Simulation summary

formula & system & functional & remark & isotropic part of the ²⁹Si hyperfine tensor [MHz] & anisotropic HF interaction constant b for ²⁹Si (defined by A∥ = a + 2b) [MHz] \\
\hline
alpha-quartz silica & N interstitial (Nᵢ), charge -2, spin 1/2, about C1 symmetry, nucleus: Si with 4 O at 1.58 to 1.63 Å, 4.13 Å from the atom with the most spin & DFT-HSE06 & this charge is never the stable one; the isotropic part lacks core polarization & 1.21 & -0.14 \\